* Q³ α-cristobalite SiO2(101) surface (4.9 SiOH nm⁻²), band of the Si-O stretch of OH bonded to Hf and Si (one mode per cell) at the reacting site after the step O-HfBr3* + H2S → O-HfBr2(SH)* + HBr (earlier: HfBr4 binds at O-H and loses Br as HBr), computational cell 1.6 nm² in area: DFT (PBEsol) (remark: the product may have lower forms) avg. bond length (stretching bonds) 1.688 angstrom